Rb2SeBr2Cl4 (space group No. 139) by r²SCAN+rVV10 -> electron DOS effective mass 1.2 m₀, effective density of states in the conduction band at 300 K 3.4e+19 cm^-3, E_CB2 − E_CB1 1.13 eV, effective mass of holes 1.5 m₀, density-of-states mass md* for holes 1.7 m₀, Nv at 300 K 5.7e+19 cm^-3
AgTiF5 (space group Immm) by DFT-r2SCAN -> electron DOS effective mass 7.0 m₀, effective density of states in the conduction band at 300 K 4.7e+20 cm^-3, E_CB2 − E_CB1 0.10 eV, effective mass of holes 2.8 m₀, density-of-states mass md* for holes 7.0 m₀, Nv at 300 K 4.7e+20 cm^-3